DFT results

Compound & Space group & Functional & Result \\
\hline
Pb5Ca3Br16 & Cm & r²SCAN+rVV10 & volume per atom 35.6 Å^3/atom \\
In3MgBa2 & Fmmm & r²SCAN & real part ε1 of the complex permittivity for 633 nm light -4.4; dielectric loss factor ε″ at 633 nm wavelength 13 \\
AlEr & Pbcm & r²SCAN & DOS at EF 0.60 per eV per atom \\
TiFeTe3 & P2_1/m & r²SCAN+rVV10 & dNN(Fe–Te) 2.54 Å; dNN(Ti–Te) 2.73 Å \\
Bi2ZnK2Rb2 & R-3m & r²SCAN shifted to the HSE06 gap + SOC & calculated offset of the absorption onset above the band gap 0.61 eV; lowest photon energy with direct absorption coefficient α_dir ≥ 10 μm⁻¹ 1.77 eV; direct absorption coefficient at 589 nm 19 per μm; photovoltaic efficiency limit of a 0.5 μm film from direct optical transitions 13.9 % \\
PdNiLa2As2 & P-6m2 & r²SCAN & volume per atom 21.6 Å^3/atom \\
MnPa2MoO8 & I-4m2 & r²SCAN+U shifted to the HSE06 gap & real part of the refractive index at 589 nm with the electric field perpendicular to c 2.40; c-axis refractive index at 589 nm 2.41 \\
Mo2Ta5Ti5 & C2/m & r²SCAN & DOS at EF 1.19 per eV per atom \\